When Mo₂IrB₂ [Pnnm, No. 58] (r2SCAN structure, axes c < a < b) is calculated with LAK, the Sharvin conductance per unit area through the (111) plane is 0.480 ×10¹⁵ S/m². When wurtzite Al0.67Sc0.33N with Y on 4.17% of the cation sites (stress-free, one quasi-random Al30Sc16Y2N48 cell, uniform polarization reversal through the layered hexagonal structure) is calculated with LDA, the half the switched polarization along c is 103.1 μC/cm2.